First-principles data

the gas-phase protolysis Rh(CH2CHCHCH2)Cp + HCl → Rh(CH2CHCHCH2)Cl + CpH | PBE0-D3(BJ)//ωB97X-D3(BJ) (remark: the same calculation in ωB97M-V missed its lab check on activation energies; the saddle lies below the separated products; part of the path wasn't followed, so the barrier may be higher) | singlet TS enthalpy relative to isolated reactants (T = 298 K) 88.2 kJ/mol
BBr2Cl + HCl → BBrCl2 + HBr (gas-phase protonolysis) | CCSD(T)//ωB97X-D3(BJ) (remark: the same calculation in ωB97M-V missed its lab check on activation energies; its basis overbinds saddles with such heavy atoms, so the barrier is probably too low) | singlet TS enthalpy relative to isolated reactants (T = 298 K) 88.7 kJ/mol
YCl2 + SiCl4 abstraction channel of the gas-phase YCl3 + SiCl3 reaction | PW6B95-D3(BJ)//ωB97X-D3(BJ) (remark: the same calculation in ωB97M-V missed its lab check on activation energies; the saddle lies below the separated products) | enthalpy of the doublet transition state relative to the separated reactants at 298 K -47.5 kJ/mol
vapor-phase conversion of RuCl4 and N2O to RuOCl4 and N2 via oxygen transfer | ωB97M-V//ωB97X-D3(BJ) (remark: this method missed its lab check on activation energies; a ground state's spin is unsure; spin-contaminated; a far lower saddle may exist) | singlet TS enthalpy relative to isolated reactants (T = 298 K) 174.8 kJ/mol
the gas-phase protolysis WOClI3 + HI → WOI4 + HCl | ωB97M-V//ωB97X-D3(BJ) (remark: this method missed its lab check on activation energies) | singlet TS enthalpy relative to isolated reactants (T = 298 K) 47.0 kJ/mol
the gas-phase protolysis Pt(CH3)3Cp + CH3OH → Pt(CH3O)(CH3)3 + CpH | ωB97M-V//ωB97X-D3(BJ) (remark: this method missed its lab check on activation energies; the saddle lies below the separated products) | singlet TS enthalpy relative to isolated reactants (T = 298 K) 91.3 kJ/mol
gas-phase silylation Co(EtCp)2 + SiH4 → Co(EtCp)(SiH3) + EtCpH, EtCpH: 1-ethylcyclopentadiene | PBE0-D3(BJ)//ωB97X-D3(BJ) (remark: not checked against measurements) | activation enthalpy ΔH‡ at 298 K (quartet pathway, relative to isolated reactants) 140.1 kJ/mol
Ga(C2H5)3 + CH3SH → Ga(C2H5)2(CH3S) + C2H6 (gas-phase protonolysis) | ωB97M-V//ωB97X-D3(BJ) (remark: this method missed its lab check on activation energies) | singlet TS enthalpy relative to isolated reactants (T = 298 K) 37.7 kJ/mol
gas-phase abstraction Ru(acac)2(CO)2 + OH → Ru(CH3C(O)CHC(CH2)O)(acac)(CO)2 + H2O, acac: acetylacetonate | r2SCAN-D4//ωB97X-D3(BJ) (remark: the same calculation in ωB97M-V missed its lab check on activation energies) | enthalpy of the doublet transition state relative to the separated reactants at 298 K -38.2 kJ/mol
gas-phase protolytic release of MeCpH from (MeCp)Rh(chd) by PH3, leaving Rh(PH2)(chd), MeCpH: 1-methylcyclopentadiene, chd: 1,3-cyclohexadiene | PW6B95-D3(BJ)//ωB97X-D3(BJ) (remark: the same calculation in ωB97M-V missed its lab check on activation energies; the saddle lies below the separated products) | singlet TS enthalpy relative to isolated reactants (T = 298 K) 122.3 kJ/mol
gas-phase abstraction MoHCp(CO)3 + CH3 → MoCp(CO)3 + CH4 | ωB97M-V//ωB97X-D3(BJ) (remark: this method missed its lab check on activation energies) | enthalpy of the doublet transition state relative to the separated reactants at 298 K 1.3 kJ/mol
gas-phase reaction of Rh(hfac)(CO)2 with SiH2Cl2 to give Rh(SiH2Cl)(hfac)Cl(CO)2, hfac: hexafluoroacetylacetonate | ωB97M-V//ωB97X-D3(BJ) (remark: this method missed its lab check on activation energies) | singlet TS enthalpy relative to isolated reactants (T = 298 K) 89.7 kJ/mol
gas-phase oxidative addition of SiH2Cl2 to IrCl3 to form Ir(SiH2Cl)Cl4 | PW6B95-D3(BJ)//ωB97X-D3(BJ) (remark: the same calculation in ωB97M-V missed its lab check on activation energies; strong spin-orbit coupling is left out) | enthalpic barrier at 298 K from infinitely separated reactants along the triplet reaction path -14.8 kJ/mol
CH4 oxidative addition at Rh(Me-amd)(CO)2 forming RhH(Me-amd)(CH3)(CO)2 in the gas phase, Me-amd: N,N'-dimethylacetamidinate | PW6B95-D3(BJ)//ωB97X-D3(BJ) (remark: the same calculation in ωB97M-V missed its lab check on activation energies) | singlet TS enthalpy relative to isolated reactants (T = 298 K) 171.2 kJ/mol
gas-phase protolysis Ni(CH2CHCH2)Cp + CH3C(O)OH → Ni(CH3C(O)O)Cp + CH3CHCH2 | PW6B95-D3(BJ)//ωB97X-D3(BJ) (remark: the same calculation in ωB97M-V missed its lab check on activation energies; spin-contaminated; part of the path wasn't followed, so the barrier may be higher) | singlet TS enthalpy relative to isolated reactants (T = 298 K) 69.5 kJ/mol
gas-phase addition Mo((CH3)3CN)2(N(CH3)2)2 + HCl → Mo((CH3)3CNH)((CH3)3CN)(N(CH3)2)2Cl | PBE0-D3(BJ)//ωB97X-D3(BJ) (remark: not checked against measurements) | singlet TS enthalpy relative to isolated reactants (T = 298 K) -46.5 kJ/mol
homogeneous gas reaction in which GeH4 and Al(C2H5)3 swap ligands to yield GeH3CH2CH3 and AlH(C2H5)2 | PW6B95-D3(BJ)//ωB97X-D3(BJ) (remark: not checked against measurements) | singlet TS enthalpy relative to isolated reactants (T = 298 K) 91.1 kJ/mol
gas-phase reaction HfCp2Cl2 + cyclo[CH2SiH2CH2SiH2] → Hf(CH2SiH2CH2SiH2(cyclo[CHCHCHCHCH]))CpCl2, second reactant: a molecular model of a carbosilane ring of two Si; surface modeled: a low-k organosilicate | PW6B95-D3(BJ)//ωB97X-D3(BJ) (remark: not checked against measurements; another of the model's groups binds in the highest saddle, which may lie too low) | singlet TS enthalpy relative to isolated reactants (T = 298 K) 187.0 kJ/mol
Sc(N(CH3)2)3(g) + N2H4(g) → Sc(N(CH3)2)2(NH2NH)(g) + HN(CH3)2(g) | ωB97M-V//ωB97X-D3(BJ) (remark: this method missed its lab check on activation energies; the saddle lies below the separated products) | singlet TS enthalpy relative to isolated reactants (T = 298 K) -75.2 kJ/mol
gas-phase silylation Cu(iPr-amd) + Si2Cl6 → Cu(SiCl3) + SiCl3N(C(CH3)(NCH(CH3)2))(CH(CH3)2), iPr-amd: N,N'-diisopropylacetamidinate | PBE0-D3(BJ)//ωB97X-D3(BJ) (remark: not checked against measurements; the saddle lies below the separated products) | singlet TS enthalpy relative to isolated reactants (T = 298 K) -125.7 kJ/mol
gas-phase protolysis TiCp(OH)Cl2 + H2O → TiCp(OH)2Cl + HCl | PW6B95-D3(BJ)//ωB97X-D3(BJ) (remark: the same calculation in ωB97M-V missed its lab check on activation energies; the saddle lies below the separated products) | singlet TS enthalpy relative to isolated reactants (T = 298 K) 30.5 kJ/mol
gas-phase ligand transfer Mo(allyl)Cp(CO)2 + SiCl4 → MoCpCl(CO)2 + SiCl3CH2CHCH2 | r2SCAN-D4//ωB97X-D3(BJ) (remark: not checked against measurements; part of the path wasn't followed, so the barrier may be higher) | singlet TS enthalpy relative to isolated reactants (T = 298 K) 164.5 kJ/mol
gas-phase oxidative addition Ir(acac)(cod) + N2H4 → Ir(acac)(NH2)2(cod), acac: acetylacetonate, cod: 1,5-cyclooctadiene | PW6B95-D3(BJ)//ωB97X-D3(BJ) (remark: the same calculation in ωB97M-V missed its lab check on activation energies; spin-contaminated) | singlet TS enthalpy relative to isolated reactants (T = 298 K) 172.3 kJ/mol
the gas-phase ligand exchange GeH2Cl2 + BH3 → GeH3Cl + BH2Cl | PBE0-D3(BJ)//ωB97X-D3(BJ) (remark: not checked against measurements) | singlet TS enthalpy relative to isolated reactants (T = 298 K) 15.2 kJ/mol
gas-phase oxygen transfer Ir(Me-amd)(CO) + N2O → IrO(Me-amd)(CO) + N2, Me-amd: N,N'-dimethylacetamidinate | PBE0-D3(BJ)//ωB97X-D3(BJ) (remark: the same calculation in ωB97M-V missed its lab check on activation energies; strong spin-orbit coupling is left out; a far lower saddle may exist) | singlet TS enthalpy relative to isolated reactants (T = 298 K) -0.2 kJ/mol
gas-phase abstraction Co(N,N,N',N'-tetramethylethylenediamine)Cl2 + OH → Co(CH3N(CH2)CH2CH2N(CH3)CH3)Cl2 + H2O, tmeda: tetramethylethylenediamine | r2SCAN-D4//ωB97X-D3(BJ) (remark: the same calculation in ωB97M-V missed its lab check on activation energies; spin-contaminated; a far lower saddle may exist) | enthalpic barrier at 298 K from infinitely separated reactants along the triplet reaction path -106.1 kJ/mol
the gas-phase protolysis MoO2I2 + HN(CH3)2 → MoO2(N(CH3)2)I + HI | PBE0-D3(BJ)//ωB97X-D3(BJ) (remark: the same calculation in ωB97M-V missed its lab check on activation energies) | singlet TS enthalpy relative to isolated reactants (T = 298 K) 18.1 kJ/mol
oxidative addition of Si2H6 to Ir(hfac)(CO)2 in the gas phase, giving Ir(SiH3)2(hfac)(CO)2, hfac: hexafluoroacetylacetonate | PW6B95-D3(BJ)//ωB97X-D3(BJ) (remark: the same calculation in ωB97M-V missed its lab check on activation energies) | singlet TS enthalpy relative to isolated reactants (T = 298 K) 71.7 kJ/mol
homogeneous gas reaction in which BHBr2 and SiH4 swap ligands to yield BH2Br and SiH3Br | r2SCAN-D4//ωB97X-D3(BJ) (remark: not checked against measurements) | singlet TS enthalpy relative to isolated reactants (T = 298 K) 63.0 kJ/mol
W(NH2)F5 + NH3 → W(NH2)2F4 + HF (gas-phase protonolysis) | CCSD(T)//ωB97X-D3(BJ) (ωB97X-V for some structures) (remark: the same calculation in ωB97M-V missed its lab check on activation energies; its basis overbinds saddles with such heavy atoms, so the barrier is probably too low) | singlet TS enthalpy relative to isolated reactants (T = 298 K) 55.0 kJ/mol
Mo(OH)Cl4 + H2O → Mo(OH)2Cl3 + HCl (gas-phase protonolysis) | ωB97M-V//ωB97X-D3(BJ) (remark: this method missed its lab check on activation energies) | enthalpy of the doublet transition state relative to the separated reactants at 298 K 2.7 kJ/mol
homogeneous gas reaction in which RuOF4 and AlH(CH3)2 swap ligands to yield RuH(O)F3 and Al(CH3)2F | ωB97M-V//ωB97X-D3(BJ) (remark: not checked against measurements; a far lower saddle may exist) | singlet TS enthalpy relative to isolated reactants (T = 298 K) -35.6 kJ/mol